Calculated properties

PBE+rVV10L predicts that Sn incorporated on the Ga sublattice (site 2 of 2) in ordered Ga₀.₅Al₀.₅N in P3m1, No. 156 (1 in 8) (remark: doubtful: it includes the strain energy of another functional's geometry) has a substitution energy E_sub of 3.24 eV.